| Crystal | Symmetry | Case | Method | Result |
|---|---|---|---|---|
| MnIr2Al3 | P4/mmm, no. 123 | point defect Ge_Al (8-fold site), 1 in 12 | HSEsol | density of states within about 0.4 eV of the Fermi level 0.219 states/eV per atom; spin polarisation near the Fermi level -47.55 %; net spin moment of the cell 12.02 μB; largest spin moment on one atom 3.516 μB |
| CsScHgF6 | P312, no. 149 | neutral point defect Cs_i, 27-atom cell, from the pure elements | r²SCAN+D3(BJ)-ATM | formation energy -2.55 eV |
| Sc3MnC3 | Cmcm, no. 63 | - | r²SCAN | density of states within about 0.4 eV of the Fermi level 0.528 states/eV per atom |
| Ag2HgSnSe2Te2 | C2 | Au substituting for Ag, 1 in 8 | SCAN0 | computed widest gap near the Fermi level 1.044 eV; computed gap between filled and empty levels 1.044 eV |